DFT results

r2SCAN run on Cu₂SnSeTe₂ (Cmc2₁, no. 36), with the lattice vectors of Cu₂GeSeTe₂ finished: average nearest-neighbor distance = 2.445 Å, avg. NN distance at the Sn site (4 neighbors) = 2.673 Å